Computed values

According to r2SCAN+rVV10, one K atom on free-standing monolayer 1H-MoTe2 with one Te vacancy in the upper face (at the transition state for passing through) has an out-of-plane position relative to the sheet centre plane of -1.71 angstrom, a Bader charge of K of 0.69 e, a local magnetic moment on the K atom from Hirshfeld partitioning of 0.01 Bohr magnetons, a net spin magnetization of 1 Bohr magnetons, a minimum K–Te distance of 2.84 angstrom and a minimum K–Mo distance of 3.19 angstrom.
According to r2SCAN+rVV10, one K atom on suspended single-layer h-BN with a 21.8° tilt GB made of 5-7 rings, B-B bonded (where it lands from below) (remark: this method missed its lab check) has an out-of-plane position relative to the sheet centre plane of -2.40 angstrom.
At the rev-vdW-DF2 level, one Bi atom on free-standing monolayer 1H-TaS2 with O in place of one S of the upper face (at the transition state for passing through) shows an out-of-plane position relative to the sheet centre plane of -1.22 angstrom, a Bader charge of Bi of 0.90 e, a local magnetic moment on the Bi atom from Hirshfeld partitioning of 0.00 Bohr magnetons, a net spin magnetization of 0 Bohr magnetons, a minimum Bi–S distance of 2.50 angstrom and a minimum Bi–Ta distance of 2.94 angstrom.
At the r2SCAN+rVV10 level, one Mo atom on free-standing monolayer 1T-HfS2 with one S vacancy in the upper face (at the transition state for passing through) shows an out-of-plane position relative to the sheet centre plane of -0.80 angstrom, a Bader charge of Mo of 0.34 e, a minimum Mo–S distance of 2.24 angstrom, a minimum Mo–Hf distance of 2.61 angstrom and a deformation energy, E_def, of the 2D sheet of 4.50 eV.
At the r2SCAN+rVV10 level, one Mn atom on a freestanding ML h-BN membrane with a single N-site vacancy (V_N) (at the transition state for passing through) (remark: the top is a crossing of two electronic states) shows an out-of-plane position relative to the sheet centre plane of -1.00 angstrom, a Bader charge of Mn of 0.69 e, a local magnetic moment on the Mn atom from Hirshfeld partitioning of 3.44 Bohr magnetons, a net spin magnetization of 4 Bohr magnetons, a minimum Mn–B distance of 1.79 angstrom and a minimum Mn–N distance of 1.98 angstrom.
At the r2SCAN+rVV10 level, one Li atom on free-standing monolayer 1T-HfS2 with one S vacancy in the upper face (at the transition state for passing through) shows an out-of-plane position relative to the sheet centre plane of -0.15 angstrom, a Bader charge of Li of 0.84 e, a local magnetic moment on the Li atom from Hirshfeld partitioning of 0.00 Bohr magnetons, a net spin magnetization of 1 Bohr magnetons, a minimum Li–S distance of 2.27 angstrom and a minimum Li–Hf distance of 2.60 angstrom.
At the r2SCAN+rVV10 level, single Bi atom on suspended single-layer 1T-PtS2 with one V_S in the top face (where it lands from below) (remark: this method missed its lab check) shows an out-of-plane position relative to the sheet centre plane of -2.58 angstrom.
According to r2SCAN+rVV10, one Rh atom on free-standing monolayer GaSe with one Se vacancy in the upper face (where it lands from below) (remark: this method missed its lab check) has an out-of-plane position relative to the sheet centre plane of -2.99 angstrom.
At the r2SCAN+rVV10 level, one Nb atom on a free-standing trigonal-prismatic (1H) WS2 monolayer missing one S atom from its upper face (where it lands from above) (remark: this method missed its lab check) shows an out-of-plane position relative to the sheet centre plane of 2.02 angstrom.
At the r2SCAN+rVV10 level, one Xe atom on free-standing monolayer h-BN with a ten-atom hole (two fused rings) whose 8 rim atoms each carry one H (the relaxed defect's two sides differ, and one is called the upper, at the transition state for passing through) shows a height above the sheet's mid-plane of 0.20 Å, a lateral distance from the defect center of 0.11 angstrom, a Bader charge on Xe of 0.03 e, a distance from the guest Xe to the nearest H atom in the sheet of 2.75 angstrom, an aperture widening (avg. in-plane shift of nearest atoms away from guest) of 0.11 angstrom and a maximal single-atom displacement in the host sheet of 1.70 angstrom.
At the r2SCAN+rVV10 level, one Pd atom on free-standing monolayer 1H-WSe2 with a vacancy of one W and three of its Se neighbours (cut from the upper face) (at the transition state for passing through) shows an out-of-plane position relative to the sheet centre plane of -1.32 angstrom, a Bader charge of Pd of -0.07 e, a local magnetic moment on the Pd atom from Hirshfeld partitioning of 0.00 Bohr magnetons, a net spin magnetization of 0 Bohr magnetons, a minimum Pd–Se distance of 2.40 angstrom and a minimum Pd–W distance of 2.64 angstrom.
According to r2SCAN+rVV10, one Mo atom on free-standing monolayer h-BN with a 21.8° tilt boundary of pentagons and heptagons, with N-N bonds (at the transition state for passing through) (remark: the highest hop lies on one face, not in the crossing) has an out-of-plane position relative to the sheet centre plane of 2.43 angstrom, a Bader charge of Mo of 0.31 e, a local magnetic moment on the Mo atom from Hirshfeld partitioning of 5.17 Bohr magnetons, a net spin magnetization of 6 Bohr magnetons, a minimum Mo–N distance of 2.20 angstrom and a deformation energy, E_def, of the 2D sheet of 0.96 eV.
According to r2SCAN+rVV10, one Cr atom on free-standing monolayer 1H-MoTe2 with one Te vacancy in the upper face (where it lands from below) (remark: this method missed its lab check) has an out-of-plane position relative to the sheet centre plane of -3.35 angstrom.
According to r2SCAN+rVV10, one Cu atom on free-standing monolayer h-BN with a single N vacancy (where it lands from above) (remark: this method missed its lab check) has an out-of-plane position relative to the sheet centre plane of 1.64 angstrom.
According to r2SCAN+rVV10, one Zn atom on a free-standing trigonal-prismatic (1H) WSe2 monolayer missing one Se atom from its upper face (at the transition state for passing through) has an out-of-plane position relative to the sheet centre plane of -0.52 angstrom, a Bader charge of Zn of 0.33 e, a local magnetic moment on the Zn atom from Hirshfeld partitioning of 0.07 Bohr magnetons, a net spin magnetization of 0 Bohr magnetons, a minimum Zn–Se distance of 2.29 angstrom and a minimum Zn–W distance of 2.45 angstrom.
According to r2SCAN+rVV10, single Li atom on suspended single-layer 1T-HfSe2 with one V_Se in the top face (where it lands from below) (remark: this method missed its lab check) has an out-of-plane position relative to the sheet centre plane of -2.72 angstrom.
According to r2SCAN+rVV10, single Bi atom on suspended single-layer 1T-TiS2 with one V_S in the top face (where it lands from above) (remark: this method missed its lab check) has an out-of-plane position relative to the sheet centre plane of 2.22 angstrom.
According to r2SCAN+rVV10, one Rh atom on a free-standing trigonal-prismatic (1H) WS2 monolayer missing two adjacent S atoms from its upper face (where it lands from above) (remark: this method missed its lab check) has an out-of-plane position relative to the sheet centre plane of 1.89 angstrom.
According to r2SCAN+rVV10, one Ni atom on free-standing monolayer 1H-MoS2 with one S vacancy in the top face, under 6% biaxial tensile strain (where it lands from above) (remark: this method missed its lab check) has an out-of-plane position relative to the sheet centre plane of 1.50 angstrom.
According to rev-vdW-DF2, individual Al atom on a free-standing 1H-TaS2 monolayer in which O occupies one S site of the upper S plane (where it lands from below) (remark: the same calculation in r2SCAN+rVV10 missed its lab check) has an out-of-plane position relative to the sheet centre plane of -2.94 angstrom.
At the r2SCAN+rVV10 level, one Bi atom on a free-standing trigonal-prismatic (1H) MoS2 monolayer missing two adjacent S atoms from its upper face (at the transition state for passing through) shows an out-of-plane position relative to the sheet centre plane of -1.27 angstrom, a Bader charge of Bi of 0.73 e, a local magnetic moment on the Bi atom from Hirshfeld partitioning of 0.11 Bohr magnetons, a net spin magnetization of 1 Bohr magnetons, a minimum Bi–S distance of 2.47 angstrom and a minimum Bi–Mo distance of 2.69 angstrom.
According to r2SCAN+rVV10, one Li atom on free-standing monolayer 1H-MoTe2 with O in place of one Te of the upper face (at the transition state for passing through) has an out-of-plane position relative to the sheet centre plane of -0.90 angstrom, a Bader charge of Li of 0.80 e, a local magnetic moment on the Li atom from Hirshfeld partitioning of 0.02 Bohr magnetons, a net spin magnetization of 1 Bohr magnetons, a minimum Li–Te distance of 2.38 angstrom and a minimum Li–Mo distance of 2.41 angstrom.
At the r2SCAN+rVV10 level, single Cs atom on suspended single-layer 1T-PtSe2 with one V_Se in the top face (where it lands from below) (remark: this method missed its lab check) shows an out-of-plane position relative to the sheet centre plane of -4.02 angstrom.
At the r2SCAN+rVV10 level, one B atom on free-standing monolayer h-BN with a single N vacancy (the relaxed defect's two sides differ, and one is called the upper, at the transition state for passing through) (remark: changing places with one of the sheet's atoms may be far easier) shows a height above the sheet's mid-plane of 0.00 Å, a Bader charge on B of 0.79 e, a magnetic moment in the PAW sphere of B of 0.00 μB, a shortest distance from the guest B to the sheet's B of 1.58 Å, a maximal single-atom displacement in the host sheet of 0.50 angstrom and a membrane deformation energy of 1.53 eV.